First-principles data

[r²SCAN with independent particles and G0W0's gap] Mg4CdTe5 (space group I-4): Abbe number = 15.2, spread of the onset of absorption between polarisations = 0.00 eV, electronic permittivity by independent particles = 5.01, limiting solar efficiency of a film 30 nm thick = 0.128 %, absorption coefficient at 589 nm = 0.00 per μm
[DFT-PBEsol] CeRu2Si2 (space group I4/mmm) (remark: the magnetic order is undecided): largest atomic moment = 0.26 μB, magnetisation = 0.00 T, size of the spin polarisation at Fermi level = 0.00 %, lead of parallel spins over the best other order = -2 meV per magnetic atom
[an optimally tuned hybrid (PBE-based)] Zr3Ni3Sb4 (space group I-43d): tuned share of exact exchange at short range = 15.7 %, spread of the Wannier function that it's tuned on = 5.59 Å²
[DFT-r2SCAN] TiMoTc2 (space group Fm-3m): bulk modulus = 261 GPa